DFT results

Compound; Symmetry; Case; Functional; Remark; Result
bilayer of a-Al2O3 on top of a-InGa3Zn2O8; -; "Al atom (bonded to 4 O at 1.81 to 1.93 Å and 1 N at 1.84 Å; bonded to the added N; 3.4 Å into the amorphous Al2O3 from the interface) at an O vacancy with added N (charge 0; spin moment 1 μB; 5.2 Å into the amorphous Al2O3 from the interface) in a stack"; HSE06 ΔSCF; "atoms' shifts narrowly missed their lab check; one small model of the interface; the mean of any spin-split line; includes a wider rearrangement of the stack; the frozen core made Al's shifts 12% off in test molecules"; core-level Al 2p binding-energy shift (relative to the same atom without the defect) -0.82 eV
rhombohedral LaAlO3; R-3c; vacancy of Al next to interstitial H, charge -2, atom: Al with 6 O at 1.81 to 1.93 Å, 3.8 Å from the defect; PBEsol ΔSCF on r²SCAN geometries; such values missed their lab check, which had only other elements; core-level Al 2p binding-energy shift (relative to the perfect crystal) -0.49 eV
wurtzite aluminium nitride; P63mc; scandium substituting for aluminum paired with interstitial nitrogen (Sc_Al–N_i), charge -1, atom: Al with 5 N at 1.88 to 1.93 Å, 1.9 Å from the defect; HSE06 ΔSCF on r²SCAN geometries; such values missed their lab check, which had only other elements; core-level Al 2p binding-energy shift (relative to the perfect crystal) -0.85 eV
hafnium zirconate; Pc; aluminum substituting for zirconium paired with fluorine substituting for oxygen (AlZr–FO), polar orthorhombic phase, Hf and Zr in alternate (001) planes, charge -2, on the O site with 2 Zr at 2.04 to 2.16 Å and 1 Hf at 2.13 Å, atom: Al with 5 O at 1.90 to 1.99 Å and 1 F at 1.92 Å, part of the defect; PBEsol ΔSCF on r²SCAN geometries; such values missed their lab check, which had only other elements; core-level Al 2p binding-energy shift (relative to Al on Hf's site at charge -1) 0.03 eV
amorphous Al2O3 capacitor with Mo(110) electrodes and 6.2 excess O atoms per nm²; -; "Al atom (bonded to 5 O at 1.81 to 1.94 Å; bonded to the added O; 2.6 Å into the amorphous Al2O3 from the electrode's outer plane) at interstitial O (1.1 Å outside the electrode's outer plane) in a stack"; LAK ΔSCF on r²SCAN geometries; "atoms' shifts narrowly missed their lab check; one small model of the interface; the stack has a lower, rebuilt form; the frozen core made Al's shifts 12% off in test molecules"; core-level Al 2p binding-energy shift (relative to the same atom without the defect) -0.07 eV
bilayer of a-Al2O3 on top of a-SiO2; -; "Al atom (bonded to 2 H at 1.75 to 1.87 Å and 4 O at 1.84 to 1.91 Å; bonded to the added H; 0.3 Å into the amorphous Al2O3 from the interface) at an O vacancy with added 2 H (charge 0; 1.3 Å into the amorphous Al2O3 from the interface) in a stack"; PBEsol ΔSCF on HSE06 geometries; "atoms' shifts narrowly missed their lab check; one small model of the interface; the frozen core made Al's shifts 12% off in test molecules"; "core-level Al 2p binding-energy shift (relative to the mean line inside the amorphous Al2O3 without the defect) -0.03 eV; initial-state part of the Al 2p shift (relative to the mean line inside the amorphous Al2O3 without the defect) 0.15 eV; final-state (screening) part of the Al 2p shift (relative to the mean line inside the amorphous Al2O3 without the defect) -0.18 eV"
4H-SiC; P63mc; Al on Si's site next to B on C's site, 4H polytype, charge 0, on the C site with 4 Si at 1.89 Å and the Si site with 4 C at 1.89 to 1.90 Å, atom: Al with 3 C at 1.94 Å and 1 B at 2.30 Å, part of the defect; HSE06 ΔSCF on r²SCAN geometries; such values missed their lab check, which had only other elements; core-level Al 2p binding-energy shift (relative to Al on Si's site at charge -1) 1.23 eV
cubic aluminium arsenide; -; carbon substituting for arsenic paired with silicon substituting for aluminum (CAs–SiAl), charge 0, atom: Al with 1 C at 2.08 Å and 3 As at 2.51 to 2.54 Å, 2.1 Å from the defect; PBEsol ΔSCF on r²SCAN geometries; "such values missed their lab check, which had only other elements; one k-point can split like atoms by about 0.3 eV"; core-level Al 2p binding-energy shift (relative to the perfect crystal) 0.18 eV
pseudomorphic Al0.25Ga0.75N layer on a GaN(0001) substrate; -; "Al atom (bonded to 4 N at 1.84 to 2.21 Å; 2.7 Å from the defect's centre; 3.4 Å into the Al0.25Ga0.75N from the interface at the Ga face (0001) of GaN) at an N vacancy (charge +3; 6.1 Å into the Al0.25Ga0.75N from the interface at the Ga face (0001) of GaN) in a stack"; r²SCAN ΔSCF on HSE06 geometries; "atoms' shifts narrowly missed their lab check; one small model of the interface; the alloy is an ordered stand-in; the frozen core made Al's shifts 12% off in test molecules"; core-level Al 2p binding-energy shift (relative to the same atom without the defect) 1.49 eV
Al2O3 film on the GaN(0001) substrate; -; "Al atom (bonded to 4 O at 1.73 to 1.82 Å; 4.1 Å from the defect's centre; 4.6 Å into the amorphous Al2O3 from the interface at the Ga face (0001) of GaN) at interstitial H (charge -1; 3.3 Å into the amorphous Al2O3 from the interface at the Ga face (0001) of GaN) in a stack"; r²SCAN ΔSCF on HSE06 geometries; "atoms' shifts narrowly missed their lab check; one small model of the interface; the glass has partly ordered; includes a wider rearrangement of the stack; the frozen core made Al's shifts 12% off in test molecules"; core-level Al 2p binding-energy shift (relative to the same atom without the defect) 0.06 eV